Formula	Space group	Functional	Result
Na₃Ca₂PuO₆	C2/m, No. 12	r²SCAN+U	Bader volume averaged over Na sites 8.5 Å^3; Bader volume averaged over Ca sites 11.6 Å^3; Bader volume averaged over Pu sites 14.8 Å^3; Bader volume averaged over O sites 16.7 Å^3
LaMg₁₁Cu	C2/m, No. 12	DFT-r2SCAN	Bader volume averaged over La sites 29.6 Å^3; Bader volume averaged over Mg sites 15.6 Å^3; Bader volume averaged over Cu sites 61.3 Å^3
AuInSb₂	P2/m, No. 10	r²SCAN+rVV10	Bader volume averaged over Au sites 25.4 Å^3; Bader volume averaged over In sites 23.9 Å^3; Bader volume averaged over Sb sites 27.3 Å^3
MnTa₂S₅	Cmcm, No. 63	r²SCAN+rVV10	Bader volume averaged over Mn sites 12.0 Å^3; Bader volume averaged over Ta sites 12.1 Å^3; Bader volume averaged over S sites 25.3 Å^3